DFT results

crystal	symmetry	method	formation energy [eV/atom]
Li₂ScNpSe₄ (lithium scandium neptunium selenide)	P2/m	r2SCAN	-1.8
Rh-Pt-Ga compound Rh₃Pt₂Ga₃	Immm	r2SCAN	-0.6
Ta-Ni-Ir-Pt compound TaNiIrPt	I4̄m2	r2SCAN	-0.6
BaLaCuTeSeS	Pnma	r²SCAN+rVV10	-1.8